Calculated properties

crystal, space group, functional, theoretical energy gap [eV]
K2 Na1 Nb1 Se4, No. 121, GGA-PBEsol, 1.47
MgZrIrAl, F-43m, r²SCAN, 1.15
N2 O1 Ti2, No. 139, LDA, 0.51
Gd2AsN, P4/mmm, GGA-PBEsol, 0.00